Calculated properties

formula & system & theory & remark & result \\
\hline
am-InGaZnO$_4$ with a surface OH concentration of 6.9 per nm² & surface O atom (bonded to Ga, and to Si of the adsorbate; 0.1 Å above the adsorbate-free surface's top heavy atom) beside the adsorbed product of the step O-H* + SiH3(NiPr2) → O-SiH3* + HNiPr2, adsorbed at a surface density of 0.86 × 10¹⁴ per cm² & HSE06 ΔSCF on r²SCAN+rVV10 geometries & its lab check passed, but had no case like this; one small patch, and a learned potential made the glass; the surface is metastable, as it has a lower form; the product may have lower forms & O 1s core-level binding energy (CLBE, from the surface's pre-adsorption vacuum level, aligned to one measured peak) 536.08 eV; ΔBE(O 1s) vs. the substrate peak 1.54 eV \\
bare Al(111) slab & O atom (in CO; bonded to C) of the adsorbed product of the step Ru(dmbd)(CO)3 → Ru(dmbd)(CO)2* + CO* (dmbd = 2,3-dimethylbutadiene), adsorbed at a surface density of 0.91 × 10¹⁴ per cm² & PBEsol ΔSCF on r²SCAN+rVV10 geometries & its lab check passed, but had no case like this; the product may have lower forms & O 1s BE (vs. E$_F$, one-point calibration to experiment) 532.59 eV \\
(101) face of alpha-cristobalite SiO$_2$ carrying 4.9 hydroxyls per square nanometre as single silanols & surface O atom (bonded to H and Si, and to Hf of the adsorbate; level with the adsorbate-free surface's top heavy atom) beside the adsorbed product of the step O-HfI3* + NH3 → O-HfI2(NH2)* + HI (earlier: HfI4 binds at O-H and loses I as HI), adsorbed at a surface density of 0.61 × 10¹⁴ per cm² & r²SCAN ΔSCF on r²SCAN+rVV10 geometries & its lab check passed, but had no case like this; the product may have lower forms & O 1s core-level binding energy (CLBE, from the surface's pre-adsorption vacuum level, aligned to one measured peak) 539.41 eV; ΔBE(O 1s) vs. the substrate peak 1.44 eV; O 1s BE shift from the substrate line (initial-state part only) 1.42 eV; final-state component of the O 1s CLS (referenced to the substrate line) 0.02 eV \\
clean (-111)-oriented monoclinic HfO$_2$ surface & O atom (bonded to H and C, and to Hf of the surface; donating an H bond to O) of intact adsorbed iPrOH, adsorbed at a surface density of 0.76 × 10¹⁴ per cm² & PBEsol ΔSCF on r²SCAN+rVV10 geometries & its lab check passed, but had no case like this & O 1s core-level binding energy (CLBE, from the surface's pre-adsorption vacuum level, aligned to one measured peak) 537.74 eV; ΔBE(O 1s) vs. the substrate peak 2.09 eV \\
hydroxyl-covered (0001) face of alpha-Al$_2$O$_3$ bearing 15.3 bridged OH groups per square nanometre & surface O atom (bonded to H and 2 Al, and to Zr of the adsorbate; level with the adsorbate-free surface's top heavy atom) beside the adsorbed product of the step O-H* + O-ZrCl3* → (O)2ZrCl2* + HCl (earlier: ZrCl4 binds at O-H and loses Cl as HCl), adsorbed at a surface density of 0.73 × 10¹⁴ per cm² & r²SCAN ΔSCF on r²SCAN+rVV10 geometries & its lab check passed, but had no case like this; the product may have lower forms & O 1s core-level binding energy (CLBE, from the surface's pre-adsorption vacuum level, aligned to one measured peak) 535.76 eV; ΔBE(O 1s) vs. the substrate peak 1.52 eV; O 1s BE shift from the substrate line (initial-state part only) 0.86 eV; final-state component of the O 1s CLS (referenced to the substrate line) 0.66 eV \\
bare Rh(111) slab & O atom (bonded to H and O, and to Rh of the surface) of intact adsorbed H2O2, adsorbed at a surface density of 1.01 × 10¹⁴ per cm² & r²SCAN ΔSCF on r²SCAN+rVV10 geometries & at best metastable, as a reacted form is lower & O 1s BE (vs. E$_F$, one-point calibration to experiment) 533.10 eV \\
clean β-Si$_3$N$_4$(0001) surface & O atom (bonded to O, and to N of the surface) of intact adsorbed O2, adsorbed at a surface density of 0.67 × 10¹⁴ per cm² & r²SCAN ΔSCF on r²SCAN+rVV10 geometries & its lab check passed, but had no case like this; the surface is metastable, as it has a lower form; at best metastable, as a reacted form is lower; less sure, as electrons probably drifted into a level that the hole pulls down & O 1s core-level binding energy (CLBE, from the surface's pre-adsorption vacuum level, aligned to one measured peak) 539.53 eV \\
hydroxylated tetragonal SrTiO3(001), SrO-ended, with 3.3 OH that bridge two Sr and 3.3 lattice OH per nm² & surface O atom (bonded to 2 Ti and 4 Sr; 3.3 Å below the surface's top heavy atom; one of 12 alike) & HSE06 ΔSCF on r²SCAN+rVV10 geometries & its lab check passed, but had no case like this; the real surface's full reconstruction is left out; the surface is metastable, as it has a lower form & O 1s BE (vs. E$_{vac}$, one-point calibration to experiment) 532.80 eV; ΔBE(O 1s) vs. the substrate peak 0.30 eV \\
pristine AlN(10-10) & O atom (bonded to H and C; donating an H bond to N) of intact adsorbed acetic acid, adsorbed at a surface density of 1.08 × 10¹⁴ per cm² & r²SCAN ΔSCF on r²SCAN+rVV10 geometries & its lab check passed, but had no case like this; at best metastable, as a reacted form is lower & O 1s core-level binding energy (CLBE, from the surface's pre-adsorption vacuum level, aligned to one measured peak) 536.30 eV \\
bare Co(0001) slab & O atom (in CH3O2S; bonded to S, and to 2 Co of the surface) of reacted MeSO3H (split into CH3O2S (on Co) and OH (on Co)), adsorbed at a surface density of 1.19 × 10¹⁴ per cm² & r²SCAN ΔSCF on r²SCAN+rVV10 geometries & its lab check passed, but had no case like this; other products may be lower & O 1s BE (vs. E$_F$, one-point calibration to experiment) 531.05 eV \\
Mo(110)-(2×1)-O (θ = 1/2, 3-fold hollow sites) & surface O atom (bonded to 3 Mo, and to Si of the adsorbate; 0.1 Å above the adsorbate-free surface's top heavy atom) beside intact adsorbed SiMe2(NMe2)2, adsorbed at a surface density of 0.89 × 10¹⁴ per cm² & PBEsol ΔSCF on r²SCAN+rVV10 geometries & its lab check passed, but had no case like this & O 1s BE (vs. E$_F$, one-point calibration to experiment) 531.12 eV \\
pristine RuAl(110) & O atom (bonded to Mo, and to Al and Ru of the surface) of intact adsorbed MoO2Cl2, adsorbed at a surface density of 1.00 × 10¹⁴ per cm² & r²SCAN ΔSCF on r²SCAN+rVV10 geometries & its lab check passed, but had no case like this; partly dissociated, with a bond stretched by over 18%; at best metastable, as a reacted form is lower & O 1s BE (vs. E$_F$, one-point calibration to experiment) 530.13 eV \\
structurally distorted (100)-oriented cubic TaN with a bare surface & O atom (bonded to H and O, and to Ta of the surface) of intact adsorbed H2O2, adsorbed at a surface density of 0.65 × 10¹⁴ per cm² & RPBE ΔSCF on r²SCAN+rVV10 geometries & its lab check passed, but had no case like this; the thin slab distorts; the surface is metastable, as it has a lower form; the slab is probably too thin, so it may be 0.4 eV off; at best metastable, as a reacted form is lower & O 1s BE (vs. E$_F$, one-point calibration to experiment) 533.63 eV \\
gaseous tetraethoxohafnium (Hf(OEt)4) & O atom (bonded to C and Hf; one of 4 alike), isolated-molecule calculation & HSE06 ΔSCF on r²SCAN+rVV10 geometries & its lab check passed, but lacked some of these elements & O 1s BE (vs. E$_{vac}$, one-point calibration to experiment) 536.55 eV; ΔBE(O 1s) vs. gas-phase H$_2$O (reference O bonded to 2 H) -3.35 eV \\
clean Si(100)-p(2×2) surface with asymmetric dimers & O atom (bonded to H and C) of intact adsorbed HCOOH, adsorbed at a surface density of 0.85 × 10¹⁴ per cm² & PBEsol ΔSCF on r²SCAN+rVV10 geometries & at best metastable, as a reacted form is lower & O 1s core-level binding energy (CLBE, from the surface's pre-adsorption vacuum level, aligned to one measured peak) 537.15 eV \\
Pt(111)/amorphous HfO$_2$/Pt(111) stack & O atom (bonded to 4 Hf at 2.12 to 2.25 Å; 5.2 Å into the amorphous HfO2 from the electrode's outer plane) in a stack & r²SCAN ΔSCF & atoms' shifts narrowly missed their lab check; one small model of the interface; the stack has a lower, rebuilt form; the oxide's binding energies are probably too high & O 1s BE (vs. E$_F$, calibrated to one measured line) 529.34 eV \\
clean bixbyite In$_2$O$_3$(111) surface & surface O atom (bonded to H and 3 In; 0.1 Å above the adsorbate-free surface's top heavy atom) beside reacted EtSH (split into C2H5S (on In) and H (on O)), adsorbed at a surface density of 0.56 × 10¹⁴ per cm² & HSE06 ΔSCF on r²SCAN+rVV10 geometries & its lab check passed, but had no case like this; other products may be lower & O 1s core-level binding energy (CLBE, from the surface's pre-adsorption vacuum level, aligned to one measured peak) 536.93 eV; ΔBE(O 1s) vs. the substrate peak 2.03 eV \\
bare (110)-oriented surface of rutile-structured TiO$_2$ & O atom (in ClMoO2; bonded to Mo, and to Ti of the surface) of the adsorbed product of the step MoO2Cl2 → MoO2Cl* + Cl*, adsorbed at a surface density of 0.87 × 10¹⁴ per cm² & r²SCAN ΔSCF on r²SCAN+rVV10 geometries & its lab check passed, but had no case like this; the product may have lower forms & O 1s core-level binding energy (CLBE, from the surface's pre-adsorption vacuum level, aligned to one measured peak) 536.27 eV; ΔBE(O 1s) vs. the substrate peak 0.21 eV; O 1s BE shift from the substrate line (initial-state part only) 0.32 eV; final-state component of the O 1s CLS (referenced to the substrate line) -0.11 eV \\
bare (110)-oriented surface of rutile-structured SnO$_2$ & surface O atom (bonded to 2 Sn, and to Hf of the adsorbate; 0.1 Å below the adsorbate-free surface's top heavy atom; one of 2 alike) beside the adsorbed product of the step HfCl4 → HfCl3* + Cl*, adsorbed at a surface density of 0.78 × 10¹⁴ per cm² & r²SCAN ΔSCF on r²SCAN+rVV10 geometries & its lab check passed, but had no case like this; the product may have lower forms & O 1s core-level binding energy (CLBE, from the surface's pre-adsorption vacuum level, aligned to one measured peak) 536.93 eV; ΔBE(O 1s) vs. the substrate peak -0.01 eV; O 1s BE shift from the substrate line (initial-state part only) -0.01 eV; final-state component of the O 1s CLS (referenced to the substrate line) 0.00 eV \\
hydroxylated (001) surface of monoclinic ZrO$_2$ with 7.5 bridging OH groups per nm² & surface O atom (bonded to 2 Zr, and to Mo of the adsorbate; 0.9 Å below the adsorbate-free surface's top heavy atom) beside the adsorbed product of the step O-H* + MoO2Cl2 → O-MoO2Cl* + HCl, adsorbed at a surface density of 0.93 × 10¹⁴ per cm² & r²SCAN ΔSCF on r²SCAN+rVV10 geometries & its lab check passed, but had no case like this; the product may have lower forms & O 1s core-level binding energy (CLBE, from the surface's pre-adsorption vacuum level, aligned to one measured peak) 534.54 eV; ΔBE(O 1s) vs. the substrate peak -0.49 eV; O 1s BE shift from the substrate line (initial-state part only) -0.51 eV; final-state component of the O 1s CLS (referenced to the substrate line) 0.02 eV \\
bare Ru(0001) slab & O atom (bonded to C, and to Ru of the surface; accepting an H bond from O) of intact adsorbed hexafluoroacetylacetone (enol), adsorbed at a surface density of 0.99 × 10¹⁴ per cm² & PBEsol ΔSCF on r²SCAN+rVV10 geometries & its lab check passed, but had no case like this & O 1s BE (vs. E$_F$, one-point calibration to experiment) 530.68 eV \\
pristine MgO(100) & surface O atom (bonded to H and 5 Mg; donating an H bond to F; 0.1 Å above the adsorbate-free surface's top heavy atom) beside reacted HF (split into F (on Mg) and H (on O)), adsorbed at a surface density of 0.71 × 10¹⁴ per cm² & PBEsol ΔSCF on r²SCAN+rVV10 geometries & its lab check passed, but had no case like this; other products may be lower & O 1s core-level binding energy (CLBE, from the surface's pre-adsorption vacuum level, aligned to one measured peak) 535.75 eV; ΔBE(O 1s) vs. the substrate peak 1.71 eV \\
La$_2$O$_3$(0001) (hexagonal phase, clean surface) & surface O atom (bonded to 6 La; 1.9 Å below the adsorbate-free surface's top heavy atom) beside the adsorbed product of the step Hf(NMe2)4 → Hf(NMe2)3* + NMe2*, adsorbed at a surface density of 0.83 × 10¹⁴ per cm² & PBEsol ΔSCF on r²SCAN+rVV10 geometries & its lab check passed, but had no case like this; the product may have lower forms; a little less sure, as it converged slowly & O 1s core-level binding energy (CLBE, from the surface's pre-adsorption vacuum level, aligned to one measured peak) 533.17 eV \\
Ir(111) surface with a 1/4 ML (2×2) oxygen overlayer in fcc hollow sites & surface O atom (bonded to 3 Ir, and to Hf of the adsorbate; 0.1 Å above the adsorbate-free surface's top heavy atom) beside intact adsorbed HfCl4, adsorbed at a surface density of 0.98 × 10¹⁴ per cm² & RPBE ΔSCF on r²SCAN+rVV10 geometries & its lab check passed, but had no case like this & O 1s BE (vs. E$_F$, one-point calibration to experiment) 530.54 eV \\